Computed values

Within r2SCAN+rVV10//rev-vdW-DF2, Cl adatom on Ni-terminated δ-Ni2Si(100) (b < a < c setting) with 13.4 Si nm⁻² preadsorbed (surface cell area 1.05 nm²) (remark: the same calculation in rev-vdW-DF2 missed its lab check on clean surfaces; the surface itself rearranges) is found to have an adsorption energy, with more negative values meaning stronger binding of -4.16 eV and a coverage-induced change in adsorption energy from the clean surface (positive if weaker) of -0.48 eV.
hexafluorobutadiene adsorbed on aminated monoclinic HfO2(001), with 3.8 bridging NH2 and 3.8 bridging OH per nm² (adsorbed as the whole molecule, 0.95 per square nanometre) was studied in ωB97M-V//r2SCAN+rVV10 (remark: not checked against measurements; the surface is metastable, as it has a lower form; at best metastable, as a reacted form is lower in r2SCAN+rVV10), where its Ead (negative values indicate attraction to the surface) equals -0.64 eV.
WF6 adsorbed on bare amorphous Al2O3 (coverage 0.90 per nm², intact) was studied in rev-vdW-DF2//r2SCAN+rVV10 (remark: not checked against measurements; partly dissociated, with a bond stretched by over 18%; one small patch, and a learned potential made the glass; at best metastable, as a reacted form is lower in r2SCAN+rVV10), where its Ead (negative values indicate attraction to the surface) equals -2.04 eV.
SiH(NMe2)3 adsorbed on Si0.5Ge0.5(100), with OH on each dimer's Si and H on its Ge, on alternate sides of the row (adsorbed as the whole molecule, 0.82 per square nanometre) was studied in rev-vdW-DF2//r2SCAN+rVV10 (remark: not checked against measurements; one random arrangement of the alloy), where its Ead (negative values indicate attraction to the surface) equals -0.79 eV.
Within r2SCAN+rVV10//rev-vdW-DF2, RhF6 on Rh(111) with 6.0 preadsorbed CH3 per nm² (surface cell area 1.01 nm²) (remark: the same calculation in rev-vdW-DF2 missed its lab check on clean surfaces; the energy of spin polarization is rev-vdW-DF2's; the search may have missed a lower arrangement of the layer; the slab's lower magnetic state isn't used) is found to have an adsorption energy, with more negative values meaning stronger binding of -5.62 eV and a coverage-induced change in adsorption energy from the clean surface (positive if weaker) of -0.90 eV.
Within r2SCAN+rVV10//rev-vdW-DF2, CH3/C54-TiSi2(111) (Si termination, I precoverage 5.9 nm⁻²) (surface cell area 1.36 nm²) (remark: the same calculation in rev-vdW-DF2 missed its lab check on clean surfaces; the layer has a lower arrangement that the search missed) is found to have an adsorption energy, with more negative values meaning stronger binding of -1.86 eV and a coverage-induced change in adsorption energy from the clean surface (positive if weaker) of 0.23 eV.
Within r2SCAN+rVV10, SiH3(NiPr2) on free-standing single-layer h-BN (adsorbed as the whole molecule, 0.74 per square nanometre) (remark: not checked against measurements) is found to have an Ead (negative values indicate attraction to the surface) of -0.52 eV.
Within HSE06-D3//r2SCAN+rVV10, aniline adsorbed on α-quartz SiO2(10-10) with 7.6 vicinal silanols per nm² (coverage 0.76 per nm², intact) (remark: the same calculation in r2SCAN+rVV10 missed its lab check) is found to have an Ead (negative values indicate attraction to the surface) of -0.83 eV.
H2 adsorbed on Mo(321) precovered with 1.8 PhEt per nm² (1.67 nm² cell, PhEt: ethylbenzene) was studied in RPBE//rev-vdW-DF2 (remark: the same calculation in rev-vdW-DF2 missed its lab check on clean surfaces; it may split as it lands), where its adsorption energy, with more negative values meaning stronger binding equals 0.00 eV.
Si2Cl6 adsorbed on Si-terminated NbSi2(10-12) precovered with 5.2 I per nm² (1.53 nm² cell) was studied in r2SCAN+rVV10//rev-vdW-DF2 (remark: the same calculation in rev-vdW-DF2 missed its lab check on clean surfaces), where its adsorption energy, with more negative values meaning stronger binding equals -0.61 eV and its coverage-induced change in adsorption energy from the clean surface (positive if weaker) equals -0.07 eV.
atomic Cl on Al–Rh-terminated RhAl(110) in the presence of 5.9 adsorbed AlCl per nm² (surface cell area 1.01 nm²) was studied in rev-vdW-DF2 (remark: this method missed its lab check on clean surfaces; an adsorbed state may be short-lived), where its adsorption energy, with more negative values meaning stronger binding equals -2.99 eV and its coverage-induced change in adsorption energy from the clean surface (positive if weaker) equals 0.55 eV.
Within optB88-vdW//rev-vdW-DF2, H2 on Al/Sc-terminated Al3Sc(111) with 6.0 preadsorbed I atoms/nm² (surface cell area 1.16 nm²) (remark: the same calculation in rev-vdW-DF2 missed its lab check on clean surfaces) is found to have an adsorption energy, with more negative values meaning stronger binding of -0.06 eV.